Computed values

hydroxylated monoclinic HfO2(-111), with 2.3 terminal OH, 2.3 bridging OH and 2.3 H2O per nm², surface Hf atom (bonded to 6 O, and to F of the adsorbate; 2.7 Å below the adsorbate-free surface's top heavy atom; one of 2 alike) beside reacted hexafluorobutadiene (split into F (on Hf) and C4F5 (on O)), coverage 0.76 per nm² by HSE06 ΔSCF on r2SCAN+rVV10 geometries (remark: its lab check passed, but had no case like this; its calibration, in a metal, may not carry over; other products may be lower; less sure for a transition metal in a compound) -> Hf 4f7/2 binding energy (referenced to the vacuum level of the adsorbate-free surface, calibrated to one measured line) 20.95 eV